First-principles data

| Crystal | Symmetry | System | Method | Remark | Result |
|---|---|---|---|---|---|
| MoRh2Zn | I4/mmm, tetragonal | lattice fixed to that of TaRh2Zn | PBEsol | - | N(E) within ~0.2 eV of EF 0.950 states/eV per atom; ⟨vF⟩ 2.834 10⁵ m/s; direction-averaged ωp 4.209 eV; basal-plane Drude plasma energy ħω_p 3.580 eV; Drude plasma energy ħω_p along the c axis 5.245 eV; orientation-averaged ρλ product 9.876 10⁻¹⁶ Ω m² |
| GaAl3As3Sb | P3m1 | -1.2% biaxial strain in the (0001) plane | PBEsol | - | total energy per atom referenced to zero strain 3.251 meV per atom; avg. in-plane stress (+ = tension) -1.817 GPa |
| CoPb2 | I4/mcm, tetragonal | - | HSE06 | - | theoretical bandgap energy 0.00 eV |
| Sc4AuGa3 | P4/mmm, tetragonal | - | HSE06 | - | theoretical bandgap energy 0.00 eV |
| Ti6O | P-31m, trigonal | uniaxial strain ε = +3.6% along [0001] | LDA | - | N(E) within ~0.2 eV of EF 0.832 states/eV per atom; total energy per atom referenced to zero strain 12.51 meV per atom; uniaxial tensile stress (negative in compression) 7.836 GPa |
| Zr2SSe2Te | P3m1 | - | rVV10 | - | lowest Γ-point phonon frequency excluding acoustic modes (imaginary reported as negative) 20.11 cm^-1 |
| ordered Sn0.6Si0.4 | Imm2, orthorhombic | uniaxial strain ε = +1% along [010] | PBEsol | - | theoretical bandgap energy 0.00 eV |
| HfCo3B | Pm-3m | - | N12-SX | - | theoretical bandgap energy 0.00 eV |
| Si3Se4 | Pbam, orthorhombic | +1.6% uniaxial deformation along [010], cell otherwise fixed | PBEsol | doubtful: a control may not isolate what it is meant to, or may not be quite as described | total energy per atom referenced to zero strain 1.611 meV per atom; uniaxial tensile stress (negative in compression) 1.376 GPa |
| Al3InP3As | Pmm2, orthorhombic | - | r2SCAN+D3(BJ)-ATM | without LO-TO splitting | highest-frequency Γ mode without LO–TO splitting 444 cm^-1 |
| MgRh2Al | P4/mmm | - | PBEsol+DMFT | - | long-time d-shell moment in the paramagnet (maximum over sites) 0.033 μ_B; largest instantaneous d-shell moment m_inst 1.064 μ_B; ratio of the quasiparticle effective mass to the band mass 1.092 |
| MgTlInCl4 | Cm, monoclinic | - | PBEsol | - | conduction-band effective mass 0.79 m_0 |